V5W2Al [I4/mmm] by r²SCAN -> unscreened plasma energy of free electrons 4.60 eV, least unscreened plasma energy over polarisations 4.52 eV, lowest plasmon 21.90 eV, plasmonic quality −ε1/ε2 at 633 nm 0.11, sunlight absorbed by an opaque piece 38 %, daylight through a 10 nm film 21 %